First-principles data

Q: What does HSE06-D3(BJ)//r2SCAN+rVV10 give for the etch step (*Ge)2(*SiH)Ge• + NF3(g) → (*Ge)2(*SiH)GeF + NF2(g) (the dangling bond taking F from NF3) on (100)-oriented Si₀.₅Ge₀.₅ with a 2×1 surface whose dimer atoms each carry one H (1.22 nm² supercell) (remark: its k-points omit Γ, so the gap may be too wide; one random arrangement of the alloy)?
A: The lowest unoccupied level of the slab (after the step, with any gaseous product gone, relative to vacuum) is -3.55 eV.